DFT results

orthorhombic As1 Pt1 Sc1 (Pnma)
functional: r2SCAN
mean atomic volume: 17.1 Å^3/atom

Sr2CuPdO4 (P21/m)
functional: r2SCAN
mean atomic volume: 14.7 Å^3/atom

monoclinic Ca2 Co1 Mn1 O6 (P2_1/c)
functional: r2SCAN+U
mean atomic volume: 10.3 Å^3/atom

monoclinic CoGe
functional: r2SCAN
mean atomic volume: 13.0 Å^3/atom